DFT results

| Compound | Symmetry | Functional | Result | experiment |
|---|---|---|---|---|
| ScAgF4 | P4/mmm | SevenNet-0 (machine-learned potential) | Voigt–Reuss–Hill shear modulus 25.23 GPa; isotropic Young's modulus in the Voigt–Reuss–Hill (VRH) scheme 69.03 GPa; stiffness matrix element C11 139.9 GPa; stiffness matrix element C12 88.84 GPa; stiffness matrix element C13 48.04 GPa; stiffness matrix element C33 139.6 GPa | - |
| LaAuS2 | Pmma | DFT (PBEsol) | Voigt–Reuss–Hill shear modulus 24.39 GPa; isotropic Young's modulus in the Voigt–Reuss–Hill (VRH) scheme 63.53 GPa; Poisson's ratio (Hill) 0.302; polycrystalline longitudinal elastic wave velocity vl 3.546 km/s; transverse elastic wave velocity in the polycrystal 1.888 km/s; Debye temperature from elastic constants 216.9 K | - |
| Rb2PbSb2 | Ibam | PET-OMat-S (machine-learned potential) | Voigt–Reuss–Hill shear modulus 3.06 GPa; isotropic Young's modulus in the Voigt–Reuss–Hill (VRH) scheme 8.48 GPa; Poisson's ratio (Hill) 0.384; polycrystalline longitudinal elastic wave velocity vl 1.916 km/s; transverse elastic wave velocity in the polycrystal 0.832 km/s; Debye temperature from elastic constants 77.73 K | - |
| Cd5Ag | P-6m2, hexagonal | DFT (PBEsol) | Voigt–Reuss–Hill shear modulus 19.83 GPa; isotropic Young's modulus in the Voigt–Reuss–Hill (VRH) scheme 54.45 GPa; stiffness matrix element C11 87.25 GPa; stiffness matrix element C12 57.42 GPa; stiffness matrix element C13 64.50 GPa; stiffness matrix element C33 99.74 GPa | - |
| ordered Cd0.2Hg0.8Te | R3m, rhombohedral | DFT (PBEsol) | Voigt–Reuss–Hill shear modulus 14.00 GPa; isotropic Young's modulus in the Voigt–Reuss–Hill (VRH) scheme 37.78 GPa; stiffness matrix element C11 65.14 GPa; stiffness matrix element C12 32.73 GPa; stiffness matrix element C13 28.05 GPa; stiffness matrix element C33 68.78 GPa | Cd0.2Hg0.8Te (alloy, F-43m): Young's modulus = 48.1 GPa (single crystal, (111) face, Bridgman-grown) |
| SrHfF6 | Fm-3m | DFT (PBEsol) | Voigt–Reuss–Hill shear modulus 19.25 GPa; isotropic Young's modulus in the Voigt–Reuss–Hill (VRH) scheme 51.35 GPa; Poisson's ratio (Hill) 0.334 | - |
| ordered KCaP0.5As0.5 | P4mm, tetragonal | MACE-MPA-0+D3(BJ) (machine-learned potential) | Voigt–Reuss–Hill shear modulus 11.98 GPa; isotropic Young's modulus in the Voigt–Reuss–Hill (VRH) scheme 31.58 GPa; stiffness matrix element C11 50.59 GPa; stiffness matrix element C12 12.44 GPa; stiffness matrix element C13 22.11 GPa; stiffness matrix element C33 46.68 GPa | - |
| LiSeO3F | C2/m, monoclinic | rVV10 | Voigt–Reuss–Hill shear modulus 6.79 GPa; isotropic Young's modulus in the Voigt–Reuss–Hill (VRH) scheme 18.08 GPa; Poisson's ratio (Hill) 0.331 | - |
| Pb2CdSnS4 | R3m, rhombohedral | DFT (PBEsol) | Voigt–Reuss–Hill shear modulus 26.25 GPa; isotropic Young's modulus in the Voigt–Reuss–Hill (VRH) scheme 69.48 GPa; stiffness matrix element C11 97.92 GPa; stiffness matrix element C12 49.64 GPa; stiffness matrix element C13 51.02 GPa | - |
| In2Al4Se3S3 | Cm | HSE06+D3(BJ) | Voigt–Reuss–Hill shear modulus 17.10 GPa; isotropic Young's modulus in the Voigt–Reuss–Hill (VRH) scheme 43.47 GPa; maximum zone-centre phonon frequency ω_max of the modelled cell 475.5 cm^-1; InAl2S3–InAl2Se3 mixing energy (C2/m endmembers as reference) -5.558 meV per atom; Poisson's ratio (Hill) 0.271 | - |
| AlInGa2Sb3As | Cm | MACE-MPA-0 (machine-learned potential) | Voigt–Reuss–Hill shear modulus 23.75 GPa; isotropic Young's modulus in the Voigt–Reuss–Hill (VRH) scheme 61.18 GPa; Poisson's ratio (Hill) 0.288; HV (empirical estimate) 3.587 GPa; polycrystalline longitudinal elastic wave velocity vl 3.972 km/s; transverse elastic wave velocity in the polycrystal 2.168 km/s | - |
| RuCu2 | Immm | MACE-MPA-0 (machine-learned potential) | Voigt–Reuss–Hill shear modulus 56.99 GPa; isotropic Young's modulus in the Voigt–Reuss–Hill (VRH) scheme 155.7 GPa; Poisson's ratio (Hill) 0.366; polycrystalline longitudinal elastic wave velocity vl 5.207 km/s; transverse elastic wave velocity in the polycrystal 2.394 km/s; Debye temperature from elastic constants 344.2 K | - |